amorphous indium gallium zinc oxide with an atomic ratio of In:Ga:Zn = 2:3:1, O atom (bonded to 1 In, 1 Ga and 1 Zn; 3.51 Å from the defect) at interstitial H (charge +1; as a hydroxyl; nearest metals Ga at 2.4 Å, Ga at 2.6 Å, In at 2.7 Å, Ga at 2.8 Å and Ga at 3.0 Å) by DFT (r2SCAN) (remark: such values missed their lab check; a learned potential made the glass) → ¹⁷O quadrupole coupling C_Q (eQV_zz/h) 5.55 MHz, quadrupolar asymmetry 0.45